Simulation summary

According to r2SCAN, Ni12AlP3 [P4/mmm] (at 12 GPa) has a lattice constant a of 3.417 Å, a lattice constant c of 13.66 Å, a density of 8.576 g/cm³, a mean distance to the nearest neighbour of 2.372 Å, a shortest distance from P to its first shell of neighbours of 2.335 Å and a longest distance from P to its first shell of neighbours of 2.460 Å.

According to CHGNet 0.3.0 (machine-learned potential), MgV2TaO6 [R3] has a lowest optical phonon at the zone centre (negative if imaginary) of 123.7 cm⁻¹.